Simulation summary

## Sc2ZrRu3Si3 [Amm2]
r2SCAN results
mean Bader charge on scandium atoms: 1.57 e
mean Bader charge on zirconium atoms: 1.63 e
mean Bader charge on ruthenium atoms: -0.97 e
mean Bader charge on silicon atoms: -0.62 e

## CuNiIO6 [P4_2nm]
r2SCAN results
free-carrier plasma frequency: 0.30 eV
root-mean-square Fermi velocity: 1.46 ×10⁵ m/s
ρ_0λ product: 929 ×10⁻¹⁶ Ω m²
min. plasma freq.: 0.22 eV
max. plasma freq.: 0.34 eV
best-axis ρλ: 817 ×10⁻¹⁶ Ω m²